cubic GaMn3N [No. 221] | GGA-PBEsol | volume 10.4 Å³/atom